When Sc2ZrZn3 (space group P-3m1) is calculated with r2SCAN, the DOS at the Fermi level is 0.65 per eV per atom.